Q: What does HSE06 with spin-orbit coupling where it matters, averaged at 300 K, over all directions give for ZnAlAsSe (R3m)?
A: The mean hole mass in HSE06 is 0.50 mₑ.

Q: What does HSE06 with spin-orbit coupling where it matters, averaged at 300 K give for ZnGeAsP (Cc) (carriers: both)?
A: The mean hole mass in HSE06 is 0.38 mₑ.

Q: What does HSE06 with spin-orbit coupling where it matters, averaged at 300 K, over all directions give for ZnSiAs2 (I2_12_12_1) (carriers: holes)?
A: The mean hole mass in HSE06 is 0.41 mₑ.

Q: What does HSE06 with spin-orbit coupling where it matters, averaged at 300 K, over all directions give for PaNb3O10 (P6mm)?
A: The mean hole mass in HSE06 is 1.99 mₑ.

Q: What does HSE06 with spin-orbit coupling where it matters, averaged at 300 K, over all directions give for TiSnO3 (P6_322)?
A: The mean hole mass in HSE06 is 0.47 mₑ.

Task: estimate the HSE06 with spin-orbit coupling where it matters, averaged at 300 K, over all directions result for Hg3V2O6 (P2_1/c).
Answer: mean hole mass in HSE06 0.80 mₑ

Task: estimate the HSE06 with spin-orbit coupling where it matters, averaged at 300 K, over all directions result for Au3Cr7O12 (P6_3/mcm) (carriers: holes) (remark: without spin-orbit coupling).
Answer: mean hole mass in HSE06 0.62 mₑ

Task: estimate the HSE06 with spin-orbit coupling where it matters, averaged at 300 K, over all directions result for Mg2CdAs2 (Fdd2) (carriers: both).
Answer: mean hole mass in HSE06 0.54 mₑ

Task: estimate the HSE06 with spin-orbit coupling where it matters, averaged at 300 K, over all directions result for Ag2Nb3S5F (P63cm) (carriers: both).
Answer: mean hole mass in HSE06 0.64 mₑ

Task: estimate the HSE06 with spin-orbit coupling where it matters, averaged at 300 K, over all directions result for IrSCl (P6_3mc).
Answer: mean hole mass in HSE06 1.44 mₑ

Q: What does HSE06 with spin-orbit coupling where it matters, averaged at 300 K, over all directions give for ZrNH (F-43m)?
A: The mean hole mass in HSE06 is 0.88 mₑ.

Experiment gives InSe (hexagonal) a hole mass of 0.5 m_e (in the basal plane).
Task: estimate the HSE06 with spin-orbit coupling where it matters, averaged at 300 K result for β-InSe (P63/mmc).
Answer: mean hole mass in HSE06 0.32 mₑ

Task: estimate the HSE06 with spin-orbit coupling where it matters, averaged at 300 K result for Pb4MnTi3O12 (I4mm) (carriers: holes) (remark: without spin-orbit coupling).
Answer: mean hole mass in HSE06 0.52 mₑ

Q: What does HSE06 with spin-orbit coupling where it matters, averaged at 300 K give for ZrTeSe2 (P21/m) (carriers: both)?
A: The mean hole mass in HSE06 is 0.39 mₑ.

Q: What does HSE06 with spin-orbit coupling where it matters, averaged at 300 K give for C18H5 (P2/m) (carriers: holes)?
A: The mean hole mass in HSE06 is 0.32 mₑ.

Task: estimate the HSE06 with spin-orbit coupling where it matters, averaged at 300 K, over all directions result for BeGeP2 (Pmc2_1).
Answer: mean hole mass in HSE06 0.43 mₑ